Calculated properties

- HfO2 (space group Pca21), Ta on Hf's site, charge 0, spin 1/2, about C1 symmetry, nucleus: Ta with 7 O at 2.02 to 2.25 Å, part of the defect and with the most spin: HSE06 hybrid DFT (remark: the electron may be partly the host's own) net spin on the atom (in its Voronoi cell) 0.709 electrons, net s spin on the atom (in its PAW sphere) 0.081 electrons, net p spin on the atom (in its PAW sphere) 0.002 electrons, net d spin on the atom (in its PAW sphere) 0.700 electrons, net f spin on the atom (in its PAW sphere) 0.001 electrons
- α-cristobalite SiO2(101) with 4.9 single silanols per nm², reaction Sn-O-H* + AlMe3 → Sn-O-AlMe2* + CH4 (next cycle's ligand exchange; following O-H* + SnCl4 → O-SnCl3* + HCl and then O-SnCl3* + H2O → O-SnCl2(OH)* + HCl and then O-SnCl2(OH)* + H2O → O-SnCl(OH)2* + HCl and then O-SnCl(OH)2* + H2O → O-Sn(OH)3* + HCl; the grafted Sn is bonded to one O and one OH of the surface), 1.63 nm² cell: r2SCAN+rVV10 (remark: the starting surface has a lower form; charges from the smooth valence density) Bader charge of the reacting O atom at the transition state -1.19 e, Bader charge of the reacting H atom at the transition state 0.45 e, Bader charge of the reacting Al atom at the transition state 2.33 e, Bader charge of the reacting C atom at the transition state -0.59 e
- cubic NbC (space group #225), interstitial chlorine (Cl_i) diffusion, host C pushed off its site and replaced by Cl in the relaxed initial state: RPBE + harmonic transition-state theory on rescaled r2SCAN geometries and vibrations (remark: not checked against measurements; the small cell strains the interstitial, raising its energy; the small cell strains the saddle, raising its energy; a lower path may have been missed; most of the impurity would be trapped at vacancies, so a measured diffusivity would be lower; reaching this path from the most stable site may cost more) log10 of the diffusivity in m²/s (100 °C) -61.3, log10 of the diffusivity in m²/s (400 °C) -37.5, log10 of the diffusivity in m²/s (800 °C) -26.5, activation energy of diffusion (Arrhenius slope at 400 °C) 3.94 eV, log10 of the diffusion prefactor D0 in m²/s (400 °C) -8.0
- amorphous oxide of In and Ga in the atomic ratio 2:1, In atom (with a share of the trapped electrons; neighbours O at 2.11, 2.16, 2.31 and 2.48 Å; nearest metal Ga at 2.65 Å; 1.61 Å from the defect) at an O vacancy holding one H (charge -1; as H on metal; the missing O was bonded to 2 In and 1 Ga; nearest metals In at 1.6 Å, Ga at 1.8 Å, In at 2.2 Å, In at 3.5 Å and In at 3.5 Å): r2SCAN meta-GGA (remark: such values missed their lab check, which had only other elements; a learned potential made the glass; it may ionize in a larger cell; metals trap two of the electrons, and in HSE06 such forms are almost never as stable as charge +1) quadrupole coupling C_Q of ¹¹⁵In 412 MHz, field-gradient asymmetry η 0.67
- cubic CoSi (space group #198), unsupported (110) film with a thickness of 1.86 nm, made, T = 300 K, J ∥ [001], thickness 36 atomic layers, Si outermost on both faces, cuts 0.58 Å above the Co/Si layer beneath: RPBE on rescaled r2SCAN geometries (remark: not checked against measurements; functionals differ widely on its moments) ballistic conductance per width (Fermi level shifted by -0.2 eV) 6.27 G₀/nm, ballistic conductance per width (Fermi level shifted by -0.1 eV) 4.97 G₀/nm, ballistic conductance per width (Fermi level shifted by +0.1 eV) 4.25 G₀/nm, ballistic conductance per width (Fermi level shifted by +0.2 eV) 4.61 G₀/nm
- reaction Rh(MeCp)(chd)* + O* → Rh(cyclo[C(CH2)CHCHCHCH])(chd)* + OH* on Rh(211) precovered with 7.9 O per nm², 1.78 nm² cell, chd: 1,3-cyclohexadiene: rev-vdW-DF2 (remark: this method missed its lab check on clean surfaces' barriers; the layer rearranges into a higher form than its reference, and a lower one may exist; it binds differently on the clean surface; the clean surface's cell may differ in width) energy of the transition state less that on the clean surface, both relative to the gas 2.75 eV
- ZrSi2 (space group Cmcm), Pd on Si's site, the lowest of the inequivalent sites, rich limits set by the pure elements or spontaneous vacancies, ignoring other compounds: optB86b-vdW on r2SCAN geometries (remark: not checked against measurements) solution energy (Zr-rich, Pd from bulk Pd) -1.58 eV, solution energy (Si-rich, Pd from bulk Pd) -0.57 eV
- gas-phase oxidative addition Rh(EtCp) + HI → RhH(EtCp)I: CCSD(T)//ωB97X-D3(BJ) (remark: the same calculation in ωB97M-V missed its lab check on transition metals' reaction enthalpies) reaction enthalpy at 298 K -270.8 kJ/mol
- pristine CoSi2(111) terminated by a complete Si–Co–Si triple layer, surface Co atom (bonded to 7 Si, and to Ga of the adsorbate; 0.5 Å below the adsorbate-free surface's top heavy atom) beside intact adsorbed GaCl3, at a coverage of 0.91/nm²: PBEsol ΔSCF on r2SCAN+rVV10 geometries (remark: its lab check passed, but had no case like this; partly dissociated, with a bond stretched by over 18%; its calibration, in a metal, may not carry over; at best metastable, as a reacted form is lower) core-level Co 2p3/2 binding energy (from the Fermi level, calibrated to one measured line) 778.69 eV
- amorphous Si2N2O surface bearing 1.7 NH2 groups, 3.4 OH groups and 3.4 NH groups per square nanometer, etch step (*NH)2(*O)SiF + HF(g) → (*NH)(*O)SiF2 + *NH2 (HF breaking the Si-N back bond), cleaving the 1.71 Å bond of the Si initially bound to F, O, N and N at 1.59, 1.64, 1.69 and 1.71 Å, respectively, 1.18 nm² slab cell: HSE06-D3(BJ)//r2SCAN+rVV10 (remark: not checked against measurements; one patch of a glass that a learned potential made; one site of one small amorphous model; the surface is metastable, as it has a lower form) adsorption energy before reaction (negative if bound) -0.91 eV
- aqueous Al-Sb scission with HCl as the etching species (AlCl2(H2O)-SbH2 cluster for AlSb), extra explicit H2O: 3, etchant: 1 mol/L, preassociated, pathway: direct, no adduct: ωB97M-V/SMD//B3LYP-D4 (remark: this method missed its lab check; includes the metal's uptake of water; the metal may hold too few waters) electronic energy of the reactant complex relative to the separated reactants -54.2 kJ/mol, electronic energy of the first transition state relative to the separated reactants (H transfer) 2.8 kJ/mol, electronic energy of the intermediate relative to the separated reactants (with the bond whole and no new group other than water on the metal) -122.0 kJ/mol, electronic energy of the second transition state relative to the separated reactants (Al-Cl forms and Al-Sb breaks) -65.0 kJ/mol, electronic energy of the product complex relative to the separated reactants -129.2 kJ/mol
- W(CH3)6* splitting into W(CH3)5* and CH3* on the (112) facet of tetragonal WSi2, Si-terminated, with 6.4 Cl per nm² preadsorbed, 1.24 nm² of surface per periodic cell: r2SCAN+rVV10//rev-vdW-DF2 (remark: the same calculation in rev-vdW-DF2 missed its lab check on clean surfaces' barriers; the surface itself rearranges; an adsorbed state may be short-lived; only a state on top of the layer, and a chemisorbed one may have been missed; the layer has a lower arrangement that the search missed; the layer rearranges into a higher form than its reference, and a lower one may exist; may include a further rebuilding of the surface; no saddle, as the path falls straight to the products; further bonds break past the saddle; the top lies below the separated reactants or products) energy of the proposed path's top above the adsorbed reactant -0.01 eV
- reaction ScCp2Cl(g) + 5 Al(CH3)3(g) + 1/2 H2(g) → Al3Sc(s) + AlCp(g) + AlCl(g) + CpH(g) + 15 CH3(g): ωB97M(2) with measured sublimation enthalpies and rev-vdW-DF2's formation energy of the solid (remark: the same calculation in ωB97M-V missed its lab check) reaction enthalpy at 298 K 29.97 eV
- rutile GeO2 (space group #136), rhodium dopant on a germanium site (RhGe), global-minimum configuration found for each charge state: r2SCAN meta-GGA (remark: the supercell may bias an open shell's anisotropy; not checked against measurements) slope of the formation energy with tensile biaxial strain in the (001) plane (charge 0) -22 meV/%, slope of the formation energy with tensile strain under uniaxial stress along [100] (charge 0) -6 meV/%
- m-ZrO2, nickel dopant on a zirconium site (NiZr), charge -1, spin 1/2, about C1 symmetry, nucleus: Zr with 7 O at 2.05 to 2.30 Å, 3.8 Å from the atom with the most spin: DD-PBE0 on HSE06 geometries (remark: not checked against measurements) quadrupole coupling eQVzz/h of ⁹¹Zr -27.9 MHz
- cubic AlP (space group #216), fully relaxed (111)[1-10] shear deformation: r2SCAN meta-GGA (remark: not checked against measurements) engineering shear strain at the peak stress 35 %
- aqueous HF2⁻-induced Si–Si bond cleavage in Si(OH)3–SiH2CH3, a cluster model for Si:C, 3 additional explicit water molecules, 1 M etchant, associative mechanism: LC-ωPBE-D3(BJ)/SMD//B3LYP-D4 (remark: this method missed its lab check; the change with temperature is unreliable) log10 of the Eyring rate per bond in s⁻¹ (80 °C, 1 mol/L of etchant) -5.0
- zinc-blende GaP, tin dopant on a phosphorus site (SnP), charge 0, spin 1/2, about C1 symmetry, nucleus: P with 4 Ga at 2.34 to 2.37 Å, 3.94 Å from the atom with the most spin: DD-PBE0 on HSE06 geometries net spin on the atom (in its Voronoi cell) 0.048 electrons
- protolytic cleavage of a ligand from Al(CH3)2Cl by CH3C(O)OH yielding Al(CH3C(O)O)(CH3)Cl and CH4 in the gas phase: r2SCAN-D4//ωB97X-D3(BJ) reaction enthalpy at 298 K -219.8 kJ/mol
- Al2O3 on In0.5Ga0.5As(001) with As termination, As atom (bonded to 1 H at 1.52 Å, 1 Ga at 2.45 Å and 2 In at 2.60 to 2.61 Å; bonded to the added H; 9.4 Å into the In0.5Ga0.5As from the other interface) at As on Ga's site with added H (charge +1; 8.8 Å into the In0.5Ga0.5As from the interface) in a stack: r2SCAN ΔSCF on HSE06 geometries (remark: atoms' shifts narrowly missed their lab check; one small model of the interface; the alloy is an ordered stand-in) core-level As 3d binding-energy shift (relative to the mean line inside the In0.5Ga0.5As without the defect) 0.08 eV
- hydroxylated α-Al2O3(0001), with 15.3 bridging OH per nm², reaction O-H* + Y(MeCp)3 → O-Y(MeCp)2* + MeCpH (first ligand exchange), 1.37 nm² cell: RPBE//r2SCAN+rVV10 (remark: not checked against measurements; a ligand has slipped in that state) adsorption energy before reaction (negative if bound) 1.53 eV
- amorphous oxide of In and Ga in the atomic ratio 1:1, In atom (bonded to 5 O; 2.69 Å from the defect) at two interstitial H from a split H2 (charge 0; as one H on metal and a hydroxyl; the metals nearest to either H are In at 1.8 Å, Ga at 2.3 Å, In at 2.7 Å, In at 2.7 Å and In at 2.8 Å): r2SCAN meta-GGA (remark: such values missed their lab check, which had only other elements; a learned potential made the glass) quadrupole coupling C_Q of ¹¹⁵In 269 MHz, field-gradient asymmetry η 0.43
- hexagonal La2O3 (space group #164), carbon dopant on an oxygen site (CO), overall spin moment 1 μB when the defect charge is -1, 0 μB when it is -2: HSE06 hybrid DFT (remark: such values missed their lab check) emission width at 0 K (electron capture at charge -1) 0.41 eV
- In-Ga-Zn oxide (amorphous, 1:4:1 metal atomic ratio), O atom (bonded to 2 Ga and 1 Zn; 3.19 Å from the defect) at an O vacancy holding one H (charge -1; as H on metal; the missing O was bonded to 3 Ga and 1 Zn; nearest metals Ga at 1.5 Å, Ga at 1.8 Å, Zn at 2.2 Å, Ga at 2.4 Å and Zn at 3.4 Å): r2SCAN meta-GGA (remark: not checked against measurements; a learned potential made the glass; it may ionize in a larger cell; metals trap two of the electrons, and in HSE06 such forms are almost never as stable as charge +1; without the cell's charged background, about 0.2 eV higher per unit of positive charge; with the core hole its sign may differ) initial-state O 1s binding-energy shift (relative to its element's mean in the defect-free film) -0.79 eV, initial-state O 1s binding-energy shift (relative to the same atom without the defect) 0.03 eV
- wurtzite GaN (space group P63mc), Cr on Ga's site, charge -1, spin 2, about C3v symmetry, nucleus: Ga with 4 N at 1.91 to 1.96 Å, 3.19 Å from the atom with the most spin, mean of 3 alike: PBEsol on HSE06 geometries quadrupole coupling eQVzz/h of ⁶⁹Ga -7.61 MHz, net spin on the atom (in its Voronoi cell) 0.006 electrons
- clean W(110), surface W atom (bonded to H and 10 W, and to O of the adsorbate; 0.1 Å above the adsorbate-free surface's top heavy atom) beside the adsorbed product of the step H2O → OH* + H* (H2O dissociates at a bond to H), at a coverage of 0.88/nm²: r2SCAN+rVV10 (remark: the product may have lower forms) bond length W-H 2.04 Å, shortest bond length W-W 2.69 Å, longest bond length W-W 3.18 Å, bond length W-O (to the adsorbate) 2.25 Å
- GaAlSb2 (space group P-4m2), B on Sb's site, an ordered alloy: DD-RSH-CAM distance from the B atom to its nearest neighbour, Ga (charge -2) 2.12 Å, displacement of the B atom from the lattice site (charge -2) 0.03 Å
- tetragonal (P42/nmc) ZrO2 with Al on 6.25% of the cation sites and H on 3.12% of the anion sites, stress-free, one quasi-random Zr30Al2O62H2 cell: r2SCAN+rVV10 mean Bader charge of Al 2.59 e, mean Bader charge of Zr 2.69 e, mean Bader charge of O -1.36 e, mean Bader charge of H -0.61 e
- cubic Y2O3 (space group Ia-3), F on O's site next to N on O's site, charge 0, atom: F with 4 Y at 2.31 to 2.52 Å, 4 O at 2.88 to 2.99 Å and 1 N at 2.99 Å, part of the defect: r2SCAN ΔSCF (remark: such values missed their lab check, which had only other elements) core-level F 1s binding-energy shift (relative to F on O's site at charge +1) -0.45 eV, initial-state part of the F 1s shift (relative to F on O's site at charge +1) -0.41 eV, final-state (screening) part of the F 1s shift (relative to F on O's site at charge +1) -0.04 eV
- diamond cubic Si (space group Fd-3m), Bi on Si's site next to interstitial N, net spin 0 μB at charge +2 and 1 μB at charge +1: r2SCAN meta-GGA (remark: one charge would lose its carrier to a band; such energies were too low in their lab check) vertical emission energy if radiative (electron capture at charge +2) 0.76 eV
- In-Ga-Zn oxide (amorphous, 2:1:2 metal atomic ratio), In atom (bonded to 6 O; 4.00 Å from the defect) at an O vacancy (charge 0; the missing O was bonded to 1 In, 1 Ga and 1 Zn; nearest metals Ga at 1.7 Å, Zn at 1.8 Å, Zn at 2.6 Å, In at 2.9 Å and Ga at 3.7 Å): r2SCAN meta-GGA (remark: not checked against measurements; a learned potential made the glass; with the core hole its sign may differ) initial-state In 1s binding-energy shift (relative to its element's mean in the defect-free film) 0.39 eV, initial-state In 1s binding-energy shift (relative to the same atom without the defect) 0.10 eV
- the reaction Ir(CH2CHCH2)3* → Ir(CH2CHCH2)2* + CH2CHCH2* on Ir(211) precovered with 5.5 H per nm², 1.82 nm² cell: rev-vdW-DF2 (remark: this method missed its lab check on clean surfaces' barriers) activation barrier from the adsorbed reactant 0.27 eV, energy of the transition state less that on the clean surface, both relative to the gas 1.96 eV